Simulation summary

[r2SCAN] Ba2BiNbO6 (space group C2/c), strontium at the barium position (site 2 of 2), 1/8 substitution (remark: doubtful: it includes the strain energy of another functional's geometry): substitutional energy = 0.14 eV
[PET-OMat-S (machine-learned potential)] Mn2Ni5Si (space group Pbam), molybdenum at the manganese position, 1/8 substitution: substitutional energy = 0.94 eV
[HSE06+D3(BJ)] Sb2S3 (space group P-1), Br substituting for S (site 1 of 6), 1 in 24 (remark: doubtful: a missing or small moment may come from starting with too little spin, or none): substitutional energy = 0.65 eV
[r2SCAN+rVV10] FeGa3 (space group P4_2/mnm), zirconium at the gallium position (2-fold site), 1/24 substitution (remark: doubtful): substitutional energy = 0.31 eV
[HSE06] Ti2Ru3RhAl2 (space group Pmm2), iron at the ruthenium position (next to 2 Al, 2 Rh, 4 Ru and 6 Ti), 1/12 substitution: substitutional energy = 2.12 eV
[rev-vdW-DF2] LaPd2Sb2 (space group Cmme), yttrium at the lanthanum position, 1/6 substitution (remark: doubtful: it includes the strain energy of another functional's geometry): substitutional energy = 0.93 eV
[PBEsol] Ba4Rh2Ag (space group I-42d), gold at the silver position, 1/4 substitution: substitutional energy = -0.95 eV
[SevenNet-0+D3(BJ) (machine-learned potential)] LiNbO3-type ZnTiO3 (space group R3c), scandium at the zinc position, 1/8 substitution: substitutional energy = -5.04 eV
[AM05] Cd3Hg2Te5 (space group Cm), P substituting for Te (site 2 of 5), 1 in 15 (remark: doubtful: it includes the strain energy of another functional's geometry): substitutional energy = 0.99 eV
[SevenNet-l3i5 (machine-learned potential)] SrCu2AsSb (space group P4/nmm), tin at the antimony position, 1/8 substitution: substitutional energy = 0.28 eV
[MACE-MPA-0 (machine-learned potential)] SrMg2PtGe (space group I4mm), indium at the magnesium position, 1/10 substitution: substitutional energy = -0.04 eV
[LDA] Ru5Rh2Al7 (space group P2/m), silicon at the aluminum position (site 3 of 4), 1/14 substitution (remark: doubtful: it includes the strain energy of another functional's geometry): substitutional energy = -0.40 eV
[r2SCAN] UOS (space group P4/nmm), phosphorus at the sulfur position, 1/8 substitution: substitutional energy = 2.38 eV
[r2SCAN+rVV10] V2GaC (space group P6_3/mmc), chromium at the vanadium position, 1/16 substitution: substitutional energy = 1.14 eV
[PET-MAD-S 1.6 (machine-learned potential)] TaV2W3 (space group P4/mmm), rhenium at the tungsten position (next to 8 V and 6 W), 1/12 substitution: substitutional energy = -0.61 eV
[PET-OMAD-S (machine-learned potential)] hexagonal WC (space group P-6m2), rhenium at the tungsten position, 1/18 substitution: substitutional energy = 0.58 eV